First-principles data

At the optB86b-vdW level, a 3-layer stack of GaSe in AbbA BaaB AbbA stacking (sites lettered from the bottom, anions in capitals) (remark: not checked against measurements) shows a valence band maximum relative to the vacuum above of -5.497 eV and a conduction band minimum relative to the vacuum above of -4.246 eV. According to r²SCAN+rVV10, a stack of α-In2Se3-type Ga2Se3 (fourfold side down), α-In2Se3-type Ga2Se3 (fourfold side up) and α-In2Se3-type Ga2Se3 (fourfold side up) (bottom to top) in AbBcA BaCcB CbAaC stacking (sites lettered from the bottom, anions in capitals) (remark: not checked against measurements) has a valence band maximum relative to the vacuum above (at 0.32 of the way from Γ to M) of -3.833 eV, a share of the valence band maximum on layer 1 from the bottom of 70 %, a share of the valence band maximum on layer 2 from the bottom of 30 %, a share of the valence band maximum on layer 3 from the bottom of 0.00 %, a conduction band minimum relative to the vacuum above (at M) of -3.638 eV and a share of the conduction band minimum on layer 1 from the bottom of 0.00 %. According to rev-vdW-DF2 with spin-orbit coupling, a 4-layer stack of BN in Ab Ca Ab Bc stacking (sites lettered from the bottom, anions in capitals) (remark: not checked against measurements) has a valence band maximum relative to the vacuum above (at 0.98 of the way from Γ to K) of -5.810 eV, a share of the valence band maximum on layer 1 from the bottom of 5 %, a share of the valence band maximum on layer 2 from the bottom of 93 %, a share of the valence band maximum on layer 3 from the bottom of 2 %, a share of the valence band maximum on layer 4 from the bottom of 0.00 % and a conduction band minimum relative to the vacuum above (at M) of -1.577 eV. At the LDA level, a parallel bilayer of InSe in AbbA BccB stacking (under a vertical pressure of 8 GPa, sites lettered from the bottom, anions in capitals) (remark: not checked against measurements) shows a valence band maximum relative to the vacuum above of -5.510 eV and a conduction band minimum relative to the vacuum above of -4.693 eV.